Simulation summary

Sr2AsCl (space group R-3m, no. 166), (0001) biaxial strain, ε = +2%; r2SCAN meta-GGA; lattice constant a 4.603 Å; lattice constant c 20.89 Å; density 3.712 g/cm³; mean distance to the nearest neighbour 3.131 Å; shortest distance from Sr to its first shell of neighbours 3.081 Å; longest distance from Sr to its first shell of neighbours 3.280 Å